Within HSE06, a Zr–As defect pair (Zr_Si–As_Si) in α-quartz SiO₂ [P3₂21, No. 154] (charge 0, spin 1/2, about C1 symmetry) (remark: this charge is never the stable one) is found to have a net spin on all the As atoms of 0.43 electrons, a net spin on all the O atoms of 0.55 electrons, a net spin on all the Si atoms of 0.02 electrons and a net spin on all the Zr atoms of 0.00 electrons.
A Si–Ga defect pair (Si_As–Ga_As) in cubic GaAs (charge +1, spin 1, about Cs symmetry) was studied in PBEsol on HSE06 geometries (remark: the ground state is unsure; a mean over unlike nuclei or directions; not a gapped ground state in this method), where its net spin on all the As atoms equals 0.87 electrons, its net spin on all the Ga atoms equals 1.13 electrons and its net spin on all the Si atoms equals 0.01 electrons.